Computed values

Within r²SCAN-D4/SMD//B3LYP-D4, Sn–O bond cleavage in Sn(CH3)(OH)2-OSn(OH)2CH3 (tin-oxo photoresist cluster model) by H2SO4 in aqueous solution (3 further explicit waters, etchant at 1 mol/L, its parts already together, a path on which the metal first binds the new group) (remark: this method missed its lab check; includes the metal's uptake of water; the metal may hold too few waters; forms with a further bridge, which can be much lower, were left out) is found to have a Gibbs energy of the reactant complex relative to the separated reactants (25 °C) of -61.5 kJ/mol, a Gibbs energy of the first transition state relative to the separated reactants (Sn-O forms, 25 °C) of -50.4 kJ/mol, a Gibbs energy of the intermediate relative to the separated reactants (with the bond whole and a new group other than water on the metal, 25 °C) of -90.1 kJ/mol, a Gibbs energy of the second transition state relative to the separated reactants (Sn-O breaks, 25 °C) of -61.2 kJ/mol and a Gibbs energy of the product complex relative to the separated reactants (25 °C) of -64.3 kJ/mol.
Within r²SCAN-D4/SMD//B3LYP-D4, the aqueous oxidation of the Si-Ge bond of Si(GeH3)2(OH)-GeH3 (a cluster model of SiGe) by H2O2 (3 further explicit waters, etchant at 1 mol/L, multistep oxidation) (remark: this method missed its lab check) is found to have a Gibbs energy of the reactant complex relative to the separated reactants (25 °C) of 16.0 kJ/mol, a Gibbs energy of the first intermediate relative to the separated reactants (adduct, 25 °C) of 63.1 kJ/mol, a Gibbs energy of the second transition state relative to the separated reactants (H transfer, 25 °C) of 64.2 kJ/mol, a Gibbs energy of the second intermediate relative to the separated reactants (adduct, 25 °C) of 59.8 kJ/mol, a Gibbs energy of the third transition state relative to the separated reactants (Ge-O forms, Si-Ge breaks, O-O breaks and 3 H transfers, 25 °C) of 49.8 kJ/mol and a Gibbs energy of the product complex relative to the separated reactants (25 °C) of -422.3 kJ/mol.
Within r²SCAN-D4/SMD//B3LYP-D4, the aqueous cleavage of the Si-O bond of Si(OSi(OH)3)2F-OSi(OH)3 (a cluster model of SiO2) by H3PO4 (3 further explicit waters, etchant at 1 mol/L, associative path) (remark: this method missed its lab check) is found to have a Gibbs energy of the reactant complex relative to the separated reactants (25 °C) of -14.2 kJ/mol, a Gibbs energy of the first transition state relative to the separated reactants (Si-O forms, 25 °C) of 37.3 kJ/mol, a Gibbs energy of the intermediate relative to the separated reactants (adduct, 25 °C) of 34.6 kJ/mol, a Gibbs energy of the second transition state relative to the separated reactants (Si-O breaks and H transfer, 25 °C) of 56.0 kJ/mol and a Gibbs energy of the product complex relative to the separated reactants (25 °C) of 10.5 kJ/mol.
Within ωB97M-V/SMD//B3LYP-D4, the Si–Cl cleavage step in the wet etching of SiO2 containing residual Cl by aqueous OH⁻ (cluster model Si(OSiH3)2(OH)-Cl) (3 further explicit waters, etchant at 1 mol/L, direct path with no adduct) (remark: this method missed its lab check) is found to have a Gibbs energy of the reactant complex relative to the separated reactants (25 °C) of -31.2 kJ/mol, a Gibbs energy of the transition state relative to the separated reactants (Si-O forms, Si-Cl breaks and 3 H transfers, 25 °C) of 14.8 kJ/mol and a Gibbs energy of the product complex relative to the separated reactants (25 °C) of -115.9 kJ/mol.
the aqueous-phase reaction Si(SiH3)(SnH3)(OH)-SiH3 + HF2⁻ (Si–Si cleavage, SiGeSn cluster model) (3 further explicit waters, etchant at 1 mol/L, associative path) was studied in r²SCAN-D4/SMD//B3LYP-D4 (remark: this method missed its lab check), where its Gibbs energy of the reactant complex relative to the separated reactants (25 °C) equals 11.9 kJ/mol, its Gibbs energy of the first transition state relative to the separated reactants (Si-F forms, 25 °C) equals 51.0 kJ/mol, its Gibbs energy of the intermediate relative to the separated reactants (adduct, 25 °C) equals 21.9 kJ/mol, its Gibbs energy of the second transition state relative to the separated reactants (Si-Si breaks and 2 H transfers, 25 °C) equals 89.7 kJ/mol and its Gibbs energy of the product complex relative to the separated reactants (25 °C) equals -75.7 kJ/mol.
the aqueous cleavage of the Hf-O bond of Hf(OH)3-OY(OH)2(H2O) (a cluster model of doped or mixed HfO2) by HF (3 further explicit waters, etchant at 1 mol/L, a path on which the metal first binds the new group) was studied in r²SCAN-D4/SMD//B3LYP-D4 (remark: this method missed its lab check; includes the metal's uptake of water; the metal may hold too few waters; forms with a further bridge, which can be much lower, were left out), where its Gibbs energy of the reactant complex relative to the separated reactants (25 °C) equals -104.6 kJ/mol, its Gibbs energy of the first transition state relative to the separated reactants (Hf-F forms, 25 °C) equals -83.6 kJ/mol, its Gibbs energy of the intermediate relative to the separated reactants (with the bond whole and a new group other than water on the metal, 25 °C) equals -145.8 kJ/mol, its Gibbs energy of the second transition state relative to the separated reactants (Hf-O breaks, 25 °C) equals -89.4 kJ/mol and its Gibbs energy of the product complex relative to the separated reactants (25 °C) equals -111.5 kJ/mol.
Within LC-ωPBE-D3(BJ)/SMD//B3LYP-D4, the aqueous cleavage of the Si-N bond of SiF3-N(SiH3)2 (a cluster model of silicon nitride) by HF (3 further explicit waters, etchant at 1 mol/L, associative path) (remark: this method missed its lab check) is found to have a Gibbs energy of the reactant complex relative to the separated reactants (25 °C) of 33.8 kJ/mol, a Gibbs energy of the first transition state relative to the separated reactants (Si-F forms and 2 H transfers, 25 °C) of 35.6 kJ/mol, a Gibbs energy of the first intermediate relative to the separated reactants (adduct, 25 °C) of 0.6 kJ/mol, a Gibbs energy of the second transition state relative to the separated reactants (H transfer, 25 °C) of 21.2 kJ/mol, a Gibbs energy of the second intermediate relative to the separated reactants (adduct, 25 °C) of 2.7 kJ/mol and a Gibbs energy of the third transition state relative to the separated reactants (Si-O forms, 25 °C) of 19.8 kJ/mol.
the aqueous SiH2(GeH3)-GeH3 + NH2O⁻ reaction (Si–Ge cleavage, SiGe cluster model) (3 further explicit waters, etchant at 1 mol/L, associative path) was studied in r²SCAN-D4/SMD//B3LYP-D4 (remark: this method missed its lab check), where its Gibbs energy of the reactant complex relative to the separated reactants (25 °C) equals 24.6 kJ/mol, its Gibbs energy of the first intermediate relative to the separated reactants (adduct, 25 °C) equals 7.4 kJ/mol, its Gibbs energy of the second transition state relative to the separated reactants (Si-Ge breaks, 25 °C) equals 57.2 kJ/mol, its Gibbs energy of the second intermediate relative to the separated reactants (with the bond broken and a new group on the center, 25 °C) equals 24.0 kJ/mol, its Gibbs energy of the third transition state relative to the separated reactants (Si-O forms and H transfer, 25 °C) equals 34.8 kJ/mol and its Gibbs energy of the product complex relative to the separated reactants (25 °C) equals -43.4 kJ/mol.
Within PBE0-D3(BJ)/SMD//B3LYP-D4, the aqueous oxidation of the Si-As bond of SiH2(OH)-AsH2 (a cluster model of arsenic-doped silicon) by HO2⁻ (3 further explicit waters, etchant at 1 mol/L, multistep oxidation) (remark: this method missed its lab check) is found to have a Gibbs energy of the reactant complex relative to the separated reactants (25 °C) of -15.6 kJ/mol, a Gibbs energy of the first transition state relative to the separated reactants (Si-O forms, 25 °C) of 26.3 kJ/mol, a Gibbs energy of the intermediate relative to the separated reactants (adduct, 25 °C) of -4.0 kJ/mol, a Gibbs energy of the second transition state relative to the separated reactants (As-O forms, Si-As breaks, O-O breaks and H transfer, 25 °C) of 19.3 kJ/mol and a Gibbs energy of the product complex relative to the separated reactants (25 °C) of -369.3 kJ/mol.
Within r²SCAN-D4/SMD//B3LYP-D4, the aqueous cleavage of the Ge-H bond of Ge(GeH3)3-H (a cluster model of germanium) by OH⁻ (3 further explicit waters, etchant at 1 mol/L, direct path with no adduct) (remark: this method missed its lab check) is found to have a Gibbs energy of the reactant complex relative to the separated reactants (25 °C) of 28.3 kJ/mol, a Gibbs energy of the intermediate relative to the separated reactants (with the bond broken and a new group on the center, 25 °C) of 110.4 kJ/mol, a Gibbs energy of the second transition state relative to the separated reactants (H transfer, 25 °C) of 109.5 kJ/mol and a Gibbs energy of the product complex relative to the separated reactants (25 °C) of 13.3 kJ/mol.
the aqueous cleavage of the Si-O bond of Si(OSiH3)F2-OSiH3 (a cluster model of SiO2) by HF with acetic acid (3 further explicit waters, etchant at 1 mol/L, its parts already together, associative path) was studied in r²SCAN-D4/SMD//B3LYP-D4 (remark: this method missed its lab check), where its Gibbs energy of the reactant complex relative to the separated reactants (25 °C) equals 25.3 kJ/mol, its Gibbs energy of the first transition state relative to the separated reactants (Si-F forms, 25 °C) equals 31.7 kJ/mol, its Gibbs energy of the intermediate relative to the separated reactants (adduct, 25 °C) equals 6.2 kJ/mol and its Gibbs energy of the product complex relative to the separated reactants (25 °C) equals 30.7 kJ/mol.
the aqueous cleavage of the Si-N bond of Si(NH2)2F-NHSiH3 (a cluster model of silicon nitride) by F⁻ with NH4⁺ (3 further explicit waters, etchant at 1 mol/L, its parts already together, associative path) was studied in ωB97M-V/C-PCM//B3LYP-D4 (remark: this method missed its lab check), where its Gibbs energy of the reactant complex relative to the separated reactants (25 °C) equals 25.0 kJ/mol, its Gibbs energy of the first transition state relative to the separated reactants (Si-F forms, 25 °C) equals 41.0 kJ/mol, its Gibbs energy of the first intermediate relative to the separated reactants (adduct, 25 °C) equals 4.5 kJ/mol, its Gibbs energy of the second transition state relative to the separated reactants (H transfer, 25 °C) equals 32.9 kJ/mol, its Gibbs energy of the second intermediate relative to the separated reactants (adduct, 25 °C) equals 19.1 kJ/mol and its Gibbs energy of the third transition state relative to the separated reactants (Si-N breaks, 25 °C) equals 22.3 kJ/mol.